Simulation summary

diamond cubic Si (space group Fd-3m), Sb on Si's site next to interstitial N, charge 0, Cs symmetry, local vibrational mode: the highest of 3 / RPBE at r2SCAN's lattice / harmonic vibrational frequency (64-site supercell, single k-point) 983 1/cm